ordered BeBr1.5Cl0.5 (Cm) was studied in r²SCAN+D3(BJ), where its mean distance from Cl to its 2 nearest neighbours equals 2.025 Å.